crystal  symmetry  theory  remark  enthalpy of formation [eV/atom]  experiment
monoclinic Li2SrGeS3Se  Cm, monoclinic  r2SCAN meta-GGA  -  -1.42  -
monoclinic K2PbGe2Te4  C2/m, monoclinic  SevenNet-0 (machine-learned potential)  -  -0.53  -
tetragonal lutetium copper phosphide (LuCuP2)  P4/nmm, tetragonal  SevenNet-0 (machine-learned potential)  -  -0.85  -
cubic scandium platinum boride (Sc2Pt6B)  Fm-3m, cubic  r2SCAN meta-GGA  -  -1.02  -
tetragonal tantalum titanium nitride (TaTiN)  P4/nmm, tetragonal  HSE06 hybrid DFT  doubtful: it includes the strain energy of another functional's geometry  -0.86  -
Pb2Zn2S3Te  Amm2  SG4  -  -0.33  -
hexagonal scandium phosphide (Sc7P3)  P63mc, hexagonal  DFT-LDA  doubtful: it includes the strain energy of another functional's geometry  -1.02  -
tetragonal Cs2NbO3F  I4mm, tetragonal  RPA@r2SCAN  -  -2.69  -
tetragonal nickel aluminum telluride (Ni6AlTe2)  I4mm, tetragonal  r2SCAN meta-GGA  -  -0.28  -
monoclinic AgAuSiSSe2  P21, monoclinic  PET-MAD-S 1.6+D3(BJ) (machine-learned potential)  doubtful: it relaxed to a cell whose proportions differ from the given one's by over 8%  -0.34  -
hexagonal Ti4CdSiC2  P-6m2, hexagonal  r2SCAN+SOC  -  -0.78  -
Co2Sn3  P63/mmc  r2SCAN meta-GGA  -  0.11  -
trigonal Sb7AlN4P4  P3m1, trigonal  DFT (PBEsol)  -  0.29  -
rhombohedral rhenium silver fluoride (ReAgF6)  R-3, rhombohedral  DFT (PBEsol)  -  -1.79  -
cubic lanthanum nitride (LaN2)  Fm-3m, cubic  HSE06 hybrid DFT  -  0.95  -
TaWIrCo5  Amm2  DFT (PBEsol)  -  -0.26  -
tetragonal calcium lead telluride (CaPbTe2)  P4/mmm, tetragonal  vdW-DF-cx  -  -1.09  -
monoclinic vanadium molybdenum platinum selenide (VMo2PtSe8)  P2/m, monoclinic  DFT-LDA  doubtful: it includes the strain energy of another functional's geometry  -0.41  -
Mn2Fe3Co2  Cm  r2SCAN meta-GGA  doubtful  -0.01  -
CuZnO2  I41/amd  SevenNet-l3i5 (machine-learned potential)  -  -0.84  -
ZnPb3S3Se  Pmmm  HSE06 hybrid DFT  doubtful: it includes the strain energy of another functional's geometry  -0.47  -
monoclinic Ni-Cu compound NiCu9  Cm, monoclinic  MACE-MPA-0 (machine-learned potential)  -  0.01  -
trigonal ScSiIO6  P312, trigonal  MACE-MPA-0 (machine-learned potential)  -  -1.84  -
monoclinic sodium tin chloride (NaSnCl3)  Pm, monoclinic  DFT-LDA  -  -1.44  -
Ca2HgO2Br2  C2/m  r2SCAN meta-GGA  -  -2.17  -
Nb2Mo5  C2/m  DFT (PBEsol)  -  -0.10  -
Ga2Al5P4As3  R3m  PET-MAD-S 1.6 (machine-learned potential)  -  -0.62  -
rutile TiO2  P42/mnm, tetragonal  r2SCAN meta-GGA  -  -3.32  formation enthalpy -218 kcal/mol (rutile)
tetragonal Cr-Al compound CrAl4  I4/m, tetragonal  HSE06 hybrid DFT  -  0.10  CrAl4 (ε): formation enthalpy -85.9 kJ/mol
tetragonal Sr2LaO3F  P4/nmm, tetragonal  r2SCAN meta-GGA  -  -3.27  -
tetragonal La-Zn-Al-Ga compound LaZnAl2Ga  I4mm, tetragonal  r2SCAN meta-GGA  -  -0.56  -
orthorhombic GeSi6C  Amm2, orthorhombic  DFT-LDA  -  0.23  -